{"formula": "CrB", "case": "(001) film, about 7 Å thick, with Fe for the outermost Cr", "xc": "DFT-PBEsol", "net magnetization [μ_B/atom]": 0.38}
{"formula": "KTiPBr(11-20) surface", "sg": "R3m", "case": "film thickness 3.8 Å", "xc": "DFT-PBEsol", "net magnetization [μ_B/atom]": 0.25}
{"formula": "hcp Co", "sg": "P63/mmc", "case": "(10-10) surface, 13.0 Å film", "xc": "PW91", "net magnetization [μ_B/atom]": 1.66}
{"formula": "NiCu(11-20) surface", "sg": "P-6m2", "case": "film thickness 8.6 Å", "xc": "DFT-r2SCAN", "net magnetization [μ_B/atom]": 0.26}
{"formula": "hcp Ni(10-10) surface", "case": "film thickness 10.6 Å", "xc": "r2SCAN+rVV10", "net magnetization [μ_B/atom]": 0.73}
{"formula": "Fe2CoNi(001) surface", "sg": "Cmcm", "case": "film thickness 8.2 Å", "xc": "DFT (LDA)", "net magnetization [μ_B/atom]": 1.96}
{"formula": "Fe3Co2Ni", "sg": "P-3m1", "xc": "DFT-PBE", "net magnetization [μ_B/atom]": 2.09}
{"formula": "Co2NiCu2(001) surface", "sg": "Immm", "case": "film thickness 18.6 Å", "xc": "DFT-r2SCAN", "net magnetization [μ_B/atom]": 0.85}
{"formula": "FeCo2Pt", "sg": "Pmmm", "case": "(110) surface, 4.2 Å film", "xc": "DFT-r2SCAN", "net magnetization [μ_B/atom]": 1.85}
{"formula": "CoFe", "sg": "Imma", "case": "(001) surface, 8.1 Å film", "xc": "DFT-PBE", "net magnetization [μ_B/atom]": 2.28}
{"formula": "CdO", "case": "(10-10) film, roughly 12 Å in thickness, outermost Cd sites occupied by Cu", "xc": "vdW-DF-C09", "net magnetization [μ_B/atom]": 0.03}
{"formula": "LiFeO2", "sg": "R-3m", "xc": "DFT-PBEsol", "net magnetization [μ_B/atom]": 0.25}